First-principles data

Nb$_{5}$B$_{6}$ (Cmmm, #65), top surface (101), transport within that plane at right angles to [10$\bar{1}$], monocrystalline, completely diffuse boundary scattering, cell chosen with a < b by r²SCAN + a Boltzmann size-effect model (remark: not checked against measurements; its bulk resistivity comes from a calculation that missed its lab check) => 295 K resistivity of a 5 nm-thick film 22.3 μΩ·cm, 295 K resistivity of a 10 nm-thick film 17.3 μΩ·cm, 295 K resistivity of a 20 nm-thick film 14.7 μΩ·cm